Calculated properties

1. 4H-carborundum, vacant C site adjacent to substitutional B on the Si site, 4H polytype, charge 0, spin 1/2, on the hexagonal site of C and the quasi-cubic site of Si, about Cs symmetry, nucleus: C with 4 Si at 1.87 to 1.88 Å, 1.88 Å from the atom with the most spin: PBEsol on HSE06 geometries carbon-13 contact hyperfine coupling 9.26 MHz, dipolar ¹³C hyperfine coupling constant T (A∥ = a_iso + 2T) 3.41 MHz, net spin within the atom's Voronoi cell 0.038 electrons